DFT results

Compound  Symmetry  Functional  Remark  Formation energy referenced to the Cmcm phases of SrZnC2N4 and SrCdC2N4 [meV/atom]
orthorhombic ordered SrZn0.5Cd0.5C2N4  Amm2  r²SCAN  doubtful: the cell and its end members may not have kept one structure  9.172